Computed values

r2SCAN run on K at the Σ5 (310)[001] symmetric tilt grain boundary in fcc Au, substituting on the most open Au site, one solute atom per 0.54 nm² (remark: this method missed its lab check) finished: segregation energy from a substitutional site in bulk Au (negative if bound) = -1.30 eV